Computed values

Hg4Mg4SSeTe6 (space group Cm) by PBEsol => enthalpy of mixing ΔH_mix from the P3m1 end members Mg2Hg2STe3 and Mg2Hg2SeTe3 -0.214 meV/atom